First-principles data

Formula & Case & Functional & Remark & Result \\
\hline
gas-phase reaction InMe2Ph → InMe2 + Ph & - & r2SCAN-D4//PBE0-D3(BJ) & not checked against measurements & bond dissociation enthalpy (BDE) at 298 K 279.0 kJ/mol \\
In-Zn-O in the amorphous phase (In:Zn at. ratio 1:2) & O atom (bonded to 2 In and 2 Zn at 1.92 to 2.41 Å), defect-free, quenched sample 2 & DFT (r2SCAN) & such values missed their lab check; a learned potential made the glass & ¹⁷O quadrupole coupling C_Q (eQV_zz/h) 3.36 MHz; asymmetry ηQ of the quadrupole coupling tensor 0.18 \\
Ga-Zn-O in the amorphous phase (Ga:Zn at. ratio 5:1) & O atom (bonded to 2 Ga and 1 Zn at 1.85 to 2.02 Å), defect-free, quenched sample 1 & r2SCAN with semicore states & such values missed their lab check; a learned potential made the glass & ¹⁷O quadrupole coupling C_Q (eQV_zz/h) 5.98 MHz \\
MoBr4* → MoBr3* + Br* on Mo(110) precovered with 8.0 N/nm² & 1.12 nm² cell & RPBE//rev-vdW-DF2 & the layer rearranges into a higher form than its reference, and a lower one may exist; an adsorbed state may be short-lived; it may split as it lands; the saddle has no imaginary mode on a rigid slab & activation energy from the adsorbed reactant 0.44 eV \\